When CNNbTi (R3̄m) is calculated with N12 (remark: doubtful: it includes the strain energy of another functional's geometry), the enthalpy of formation is -1.03 eV/atom.
When ordered MgS₀.₂₅Te₀.₇₅ (Cm) ((001) in-plane biaxial strain of -1%) is calculated with PET-OMAD-S (machine-learned potential), the V/N is 30.0 Å³ per atom.
We ran DFT (r2SCAN) on ordered In₀.₂Al₀.₈P₀.₂As₀.₈ (R3m) and found that its reciprocal of the direction-averaged inverse hole effective mass is 0.292 m₀.
When VRuGa (I4mm) is calculated with MACE-MPA-0 (machine-learned potential), the V/N is 13.7 Å³ per atom.